First-principles data

When orthorhombic Pt3 Ta5 (Cmmm, no. 65) is calculated with r²SCAN, the near-Fermi-level density of states (DOS, window half-width ≈ 0.2 eV) is 0.701 states/eV per atom.

We ran r2SCAN+D3(BJ) on tetragonal Cu2 In1 Rh3 (P4/mmm, no. 123) and found that its formation energy per atom is -0.08 eV per atom.